First-principles data

TaMoS4 in P-6m2, -3.6% isotropic strain within the (0001) plane | DFT (r2SCAN) | mean density of states in a window of roughly ±0.2 eV centred on E_F 0.374 states/eV per atom
In7AlP3Sb5 in P3m1, +2.4% isotropic strain within the (0001) plane | DFT (PBEsol) | cell length a 4.486 Å | c lattice constant 28.54 Å | calculated density 5.117 g/cc | average nearest-neighbor distance 2.662 Å | shortest Sb–neighbor distance in the first coordination shell 2.777 Å | maximum first-shell bond length around antimony 2.833 Å
SnGeSi2O8 in Pm | r2SCAN+D3(BJ)-ATM | ΔH_f -2.30 eV atom⁻¹
Al4Te2SeS in P3m1, +2% uniaxial strain along [1-100] | GW (G0W0 from PBE) | calculated band gap E_g 1.55 eV
In2GaAlP4 in R3m | vdW-DF2 | conduction-band effective mass 0.10 m₀
Si5Ge3Sn2 in R3m | MACE-MPA-0 (machine-learned potential) | C44 28.81 GPa | Poisson's ratio ν_H in the Hill approximation 0.304 | calculated Vickers hardness (empirical relation) 4.817 GPa | longitudinal acoustic velocity (polycrystalline average) 5.225 km s⁻¹ | transverse wave speed c_T in a polycrystalline solid 2.775 km s⁻¹ | Debye temperature Θ_D from the average sound velocity 320.6 K
Bi8Se3S in P3m1, +1.6% uniaxial strain along [0001] | PET-OMAD-S (machine-learned potential) | atomic volume 29.8 Å³ per atom
In3GaP4 in P-43m, uniaxially strained by -3% along [111] | DFT (PBEsol) | strain energy 8.010 meV atom⁻¹ | applied uniaxial stress (σ > 0 for tension) -3.499 GPa